At the MEAM (force field) level, the (110) surface of CoFe (space group Pm-3m) (15.6 Å film) shows a surface formation energy of 2.5 J m⁻². According to r2SCAN meta-GGA, a two-dimensional (2D) nanosheet of MoTaW₂Se₈ (remark: doubtful) has a density of states N(E) averaged over approximately E_F ± 0.4 eV of 0.347 states/eV per atom. At the r2SCAN meta-GGA level, a neutral vacancy on the K sublattice in Pt₂KSe₃ (space group R3̄m, No. 166) (24-atom cell, chemical potentials of the pure elements) shows a formation enthalpy of 3.2 eV. According to DFT-LDA, substitutional Sn on the In site (site 4 of 5) in GaIn₅P₃As₃ (space group P3m1, No. 156) (1 in every 20 substituted) has a substitutional energy of 0.8 eV.